Simulation summary

crystal	symmetry	case	method	remark	result
α-cristobalite SiO2(101) with 4.9 single silanols per nm²	-	band of the O-H stretch of weakly hydrogen-bonded OH bonded to Si (the higher in wavenumber of 2 such; 2 modes per cell) at the reacting site before the step O-H* + SiMe3(OEt) → O-SiMe2(OEt)* + CH4, 1.6 nm² cell	PBEsol	such values missed their lab check in r2SCAN+rVV10	intensity-weighted centroid of the harmonic frequencies 3589 cm^-1
bare rutile TiO2(110)	-	band of the Mo-O stretch of O bonded to Mo (one mode per cell) at the reacting site after the step MoO2Cl2 → MoO2Cl* + Cl*, 1.1 nm² cell	rev-vdW-DF2	such values missed their lab check in r2SCAN+rVV10; the product may have lower forms	ν̃_harm 1003 cm^-1
wurtzite GaN	P63mc	Al on Ga's site next to interstitial N, charge +3, C3v symmetry, local vibrational mode: the 4th highest of 6, shared by the defect's Al and N, in a phonon gap	r2SCAN	its lab check passed, but had no case like this	ν_harm 459 cm^-1; ν̃_harm (¹⁴N → ¹⁵N at the defect's N) 457 cm^-1
bare Ru(0001)	-	band of the C-O stretch of CO bonded to W (the higher in wavenumber of 2 such; one mode per cell) at the reacting site after the step W(CO)5* → W(CO)4* + CO* (earlier: W(CO)6 dissociates at its bond to CO), 1.0 nm² cell	PBEsol	such values missed their lab check in r2SCAN+rVV10; the product may have lower forms	ν̃_harm 2059 cm^-1